DFT results

| formula | system | theory | remark | result |
|---|---|---|---|---|
| gas-phase ligand exchange Pt(acac)2 + SiH(CH3)3 → PtH(acac) + Si(CH3)3(OC(CH3)(CHC(CH3)(O))) | acac: acetylacetonate | r²SCAN-D4//ωB97X-D3(BJ) | not checked against measurements | transition-state enthalpy at 298 K (relative to the separated reactants, singlet path, step 2 of 2) 44.1 kJ/mol |
| gas-phase exchange PtH(CH3)(cod) + AlH3 = PtH2(cod) + AlH2(CH3) | cod: 1,5-cyclooctadiene | r²SCAN-D4//ωB97X-D3(BJ) | not checked against measurements; one step's saddle wasn't found in DFT | transition-state enthalpy at 298 K (relative to the separated reactants, singlet path, step 1 of 2) -67.9 kJ/mol |
| gas-phase reaction Ru(C2H5)Cp(CO)2 + HOSiH2OSiH2OH → Ru(OSiH2OSiH2OH)Cp(CO)2 + C2H6 | path: proton relay through the neighboring OH; second reactant: a molecular model of a pair of neighbouring silanols; surface modeled: silica | ωB97M-V//ωB97X-D3(BJ) | not checked against measurements; DFT didn't confirm the whole path; the direct proton transfer may be lower | transition-state enthalpy at 298 K (relative to the separated reactants, singlet path, step 1 of 2) 111.2 kJ/mol |
| gas-phase ligand exchange Co(Me-amd)2 + Al(CH3)3 → Co(Me-amd)(CH3) + Al(Me-amd)(CH3)2 | Me-amd: N,N'-dimethylacetamidinate | PW6B95-D3(BJ)//ωB97X-D3(BJ) | not checked against measurements | transition-state enthalpy at 298 K (relative to the separated reactants, quartet path, step 1 of 2) -108.4 kJ/mol |
| gas-phase formation of MoO(NH2)3Cl and HCl from MoO(NH2)2Cl2 and NH3 by protonolysis | - | r²SCAN-D4//ωB97X-D3(BJ) | the same calculation in ωB97M-V missed its lab check on activation energies; a lower saddle may exist | transition-state enthalpy at 298 K (relative to the separated reactants, singlet path, step 2 of 2) 23.7 kJ/mol |
| gas-phase ligand exchange Mo(CH2CHCH2)Cp(CO)2 + AlI3 → MoCpI(CO)2 + Al(CH2CHCH2)I2 | - | PBE0-D3(BJ)//ωB97X-D3(BJ) | not checked against measurements | transition-state enthalpy at 298 K (relative to the separated reactants, singlet path, step 1 of 2) 32.6 kJ/mol |
| gas-phase formation of WO2BrCl and BBr2Cl from WO2Cl2 and BBr3 via ligand exchange | - | r²SCAN-D4//ωB97X-D3(BJ) | not checked against measurements | transition-state enthalpy at 298 K (relative to the separated reactants, singlet path, step 1 of 2) 34.8 kJ/mol |
| gas-phase ligand exchange TaH3Cp2 + AlCl3 → TaH3CpCl + AlCpCl2 | - | r²SCAN-D4//ωB97X-D3(BJ) | not checked against measurements | transition-state enthalpy at 298 K (relative to the separated reactants, singlet path, step 2 of 2) 65.4 kJ/mol |